{"formula": "Ga4PtRh2Ru", "sg": "R-3m", "xc": "DFT (r2SCAN)", "worst-axis resistivity scaling figure of merit ρ0 × λ [×10⁻¹⁶ Ω m²]": 19.7}
{"formula": "CoNi8", "sg": "I4/mmm", "xc": "DFT (r2SCAN)", "worst-axis resistivity scaling figure of merit ρ0 × λ [×10⁻¹⁶ Ω m²]": 7.16, "current spin polarization [%]": 60}
{"formula": "CoIrZr2", "sg": "Amm2", "xc": "DFT (r2SCAN)", "worst-axis resistivity scaling figure of merit ρ0 × λ [×10⁻¹⁶ Ω m²]": 26.9}
{"formula": "NiPtZr", "sg": "Cmcm", "xc": "DFT (r2SCAN)", "worst-axis resistivity scaling figure of merit ρ0 × λ [×10⁻¹⁶ Ω m²]": 17.7}